PBE+D3(BJ) predicts that the (1 0 0) face of gallium aluminum phosphide GaAl4P5 [Imm2] (7.8 Å film) (remark: doubtful: it includes the strain energy of another functional's geometry) has a specific surface energy of 1.2 J/m^2.
LDA gives a neutral O monovacancy in rutile GeO2 (24-atom cell, O-rich) (remark: doubtful: it includes the strain energy of another functional's geometry) a formation energy of 5.0 eV.
GGA-PBEsol predicts that the (1 0 1) face of Hf2Ga intermetallic [I4/mcm] (6.2 Å film) (remark: doubtful: it includes the strain energy of another functional's geometry) has a specific surface energy of 2.0 J/m^2.
GGA-PBEsol predicts that the strontium hafnium titanium oxide Sr2HfTiO6 [P4/mmm] has an a of 5.631 Å, a lattice constant c of 4.012 Å, a density ρ of 6.495 g/cm3, a mean NN distance of 2.133 Å and an average bond length from Sr to its 12 closest atoms of 2.823 Å.
PBE+D3(BJ) predicts that an ultrathin sheet of PdTa2N3Br3 [Cm] (1 layer) (remark: doubtful) has an E_vac − E_VBM of 6.1 eV.
PBE+D3(BJ) predicts that an ultrathin sheet of CdI2-type VTe2 (1 layer) has a mean NN distance of 2.682 Å, a z_max − z_min of the atomic positions of 3.508 Å and an a of 3.515 Å.
GGA-PBEsol gives Ba2CaZr3O9 [Amm2] a formation energy from the elements of -3.5 eV atom⁻¹.
PBE+D3(BJ) gives CdI2-type HfS2 a calculated VBM–CBM gap of 0.9 eV. Experimentally, it has a band gap of 1.96 eV (indirect).
WC gives a neutral P monovacancy (site 2 of 2) in Ga4P3As [Amm2] (32-atom cell) a calculated widest band gap in the vicinity of the Fermi level of 0.258 eV and a calculated highest occupied to lowest unoccupied eigenvalue gap of 0.000 eV. When GaP0.75As0.25 (alloy, F-43m) is measured, the band gap is 2.12 eV (300 K, indirect, single-crystal epitaxial film, optical measurement).
r²SCAN gives the cadmium antimonide CdSb [Pbca] a calculated VBM–CBM gap of 0.4 eV. When it is measured, the band gap is 0.45 eV (298 K).
r²SCAN gives the (10-11) face of Cu4Al intermetallic [R-3m] (6.8 Å film) a DOS near EF (about ±0.2 eV) of 0.305 states/eV per atom.
GGA-PBEsol gives the (11-20) surface of Ta2AsP [P-6m2] (6.6 Å film) a mean NN distance of 2.482 Å, a film thickness (nucleus to nucleus) of 5.617 Å and a shortest interatomic distance d_min of 2.432 Å.
HSE06 gives the (10-10) face of Sn3SSe2 [P-3m1] (10.8 Å film) a calculated lowest direct bandgap of 0.530 eV.
PET-OMat-S (machine-learned potential) gives the (11-20) face of Hg2PBr [R3m] (6.5 Å film) a specific surface energy of 0.0 J/m^2.
r²SCAN gives SrPbTiSnO6 [F-43m] (remark: doubtful: the cell and its end members may not have kept one structure) a formation energy referenced to the Fm-3m phases of Pb2TiSnO6 and Sr2TiSnO6 of -1.059 meV/atom.
GGA-PBEsol gives a neutral N interstitial in Ag [Fm-3m] (27-atom cell) a largest displacement magnitude among host-lattice atoms of 0.124 Å.